Simulation summary

- LaMgNiGa2 [Imm2]: r2SCAN permittivity at 633 nm (ε1) -1.0, permittivity at 633 nm (ε2) 18
- ZnNb₅B₂ [I4/mcm, No. 140]: r2SCAN permittivity at 633 nm (ε1) 2.4, permittivity at 633 nm (ε2) 24
- Pt₂W [Immm, No. 71]: r2SCAN permittivity at 633 nm (ε1) 8.0, permittivity at 633 nm (ε2) 26
- Ba3Pd2Ag [R-3c]: r2SCAN permittivity at 633 nm (ε1) -1.3, permittivity at 633 nm (ε2) 8.2
- Pd3Pt2 [I4/mmm]: r2SCAN permittivity at 633 nm (ε1) -21, permittivity at 633 nm (ε2) 20
- Ca2Cu3AgP4 [P-4m2]: r2SCAN permittivity at 633 nm (ε1) 4.8, permittivity at 633 nm (ε2) 4.7
- WTaTe₄ [Cm, No. 8]: r2SCAN+rVV10 permittivity at 633 nm (ε1) 8.5, permittivity at 633 nm (ε2) 9.0
- GaTi₅As₂ [I4/mcm, No. 140]: r2SCAN permittivity at 633 nm (ε1) -0.11, permittivity at 633 nm (ε2) 18
- La6Rh2Sn [C2/m]: r2SCAN permittivity at 633 nm (ε1) -2.5, permittivity at 633 nm (ε2) 22
- CaTa2Rh3 [P4/mmm]: r2SCAN permittivity at 633 nm (ε1) 5.2, permittivity at 633 nm (ε2) 16
- Hf₄Se [I4̄2d, No. 122]: r2SCAN permittivity at 633 nm (ε1) 5.1, permittivity at 633 nm (ε2) 25
- Pd₂Nb₅ [I4/mmm, No. 139]: r2SCAN permittivity at 633 nm (ε1) -0.22, permittivity at 633 nm (ε2) 27
- MnCo [Pm-3m]: r2SCAN permittivity at 633 nm (ε1) 9.2, permittivity at 633 nm (ε2) 14
- Pd₄YLaGe₂ [P6̄m2, No. 187]: r2SCAN permittivity at 633 nm (ε1) -0.43, permittivity at 633 nm (ε2) 7.1
- BaRhO3 [P63/mmc]: r2SCAN permittivity at 633 nm (ε1) 5.3, permittivity at 633 nm (ε2) 0.63
- GaAuPdSc [F4̄3m, No. 216]: r2SCAN permittivity at 633 nm (ε1) -9.2, permittivity at 633 nm (ε2) 9.0
- InAuSb [P3m1, No. 156]: r2SCAN+rVV10 permittivity at 633 nm (ε1) -26, permittivity at 633 nm (ε2) 27
- La2Ag2Au [Amm2]: r2SCAN permittivity at 633 nm (ε1) -7.7, permittivity at 633 nm (ε2) 9.5
- AlNiEr [P6̄2m, No. 189]: r2SCAN permittivity at 633 nm (ε1) 4.5, permittivity at 633 nm (ε2) 19
- Ag4In5 [C2/m]: r2SCAN permittivity at 633 nm (ε1) -26, permittivity at 633 nm (ε2) 22
- CuNi₂Zr₂ [Immm, No. 71]: r2SCAN permittivity at 633 nm (ε1) -2.9, permittivity at 633 nm (ε2) 23
- WMo4 [I4/m]: r2SCAN permittivity at 633 nm (ε1) 3.9, permittivity at 633 nm (ε2) 31
- In₂PdY [Cmcm, No. 63]: r2SCAN permittivity at 633 nm (ε1) -3.2, permittivity at 633 nm (ε2) 19
- Co₃CaB₂ [P6/mmm, No. 191]: r2SCAN permittivity at 633 nm (ε1) 0.98, permittivity at 633 nm (ε2) 15
- CuBa₄Sb₃O₁₂ [Im3̄m, No. 229]: r2SCAN permittivity at 633 nm (ε1) 3.4, permittivity at 633 nm (ε2) 1.2
- CePb₂K₃Se₆ [C2/m, No. 12]: r2SCAN+rVV10 permittivity at 633 nm (ε1) 4.8, permittivity at 633 nm (ε2) 4.7
- TiTeSe [C2/m, No. 12]: r2SCAN+rVV10 permittivity at 633 nm (ε1) 2.4, permittivity at 633 nm (ε2) 7.9
- Ga₃AgPt₄La₂ [P4̄m2, No. 115]: r2SCAN permittivity at 633 nm (ε1) -4.5, permittivity at 633 nm (ε2) 13
- SnGaS₃ [P2₁, No. 4]: r2SCAN+rVV10 permittivity at 633 nm (ε1) 9.2, permittivity at 633 nm (ε2) 0.50
- Ni₁₄Zr₂Si₃ [R3̄m, No. 166]: r2SCAN permittivity at 633 nm (ε1) -9.9, permittivity at 633 nm (ε2) 22
- GaCuSrSi₂ [I4̄m2, No. 119]: r2SCAN permittivity at 633 nm (ε1) 9.7, permittivity at 633 nm (ε2) 18
- Zr5CN4 [R-3m]: r2SCAN permittivity at 633 nm (ε1) -9.2, permittivity at 633 nm (ε2) 1.6